Q: What does DFT-HSE06 give for CuBS$_{2}$ [I-42d, #122]?
A: The bulk modulus in HSE06 is 118 GPa, the shear modulus in HSE06 is 66 GPa and the Young's modulus in HSE06 is 166 GPa.

Q: What does DFT-r2SCAN give for Pt$_{7}$Ag [Fm-3m, #225]?
A: The shear modulus is 69 GPa and the Young's modulus is 189 GPa.

Task: estimate the r²SCAN+rVV10 result for Ca$_{2}$Ir$_{2}$Ga [C2/c, #15].
Answer: bulk modulus 96 GPa

Task: estimate the r²SCAN+rVV10 result for BaCaAg$_{3}$ [Cmcm, #63].
Answer: bulk modulus 39 GPa

Task: estimate the r²SCANh result for Y$_{4}$TiN$_{5}$ [I4, #79].
Answer: calculated band gap 0.00 eV

Task: estimate the DFT-r2SCAN result for Sc$_{6}$As$_{5}$Te [C2/m, #12].
Answer: shear modulus 60 GPa and Young's modulus 146 GPa

Q: What does r²SCAN+rVV10 give for a (30-1) slab of YSc$_{3}$O$_{6}$ [P2$_{1}$/m, #11]?
A: The semilocal electron affinity is 3.54 eV and the semilocal ionisation energy is 6.70 eV.

Task: estimate the DFT-r2SCAN result for La4ThTi2O12 [C2/m] (no spin).
Answer: volume 14.9 Å³ per atom

Q: What does DFT-r2SCAN give for a (001) slab of potassium tellurate(VI) [I4/mmm, #139]?
A: The surface energy is 0.21 J/m².

Q: What does DFT-r2SCAN give for BaCaSn$_{2}$ [Amm2, #38]?
A: The volume is 35.6 Å³ per atom.

Q: What does HSE06+D3 give for CuGa$_{2}$AsSe$_{2}$ [I-4m2, #119]?
A: The magnetic moment is 0.00 μB per atom.

Task: estimate the DFT-HSE06 result for Ga$_{2}$TeSe$_{2}$ [I4$_{1}$md, #109].
Answer: calculated least direct gap 2.66 eV and calculated band gap with spin-orbit coupling 2.32 eV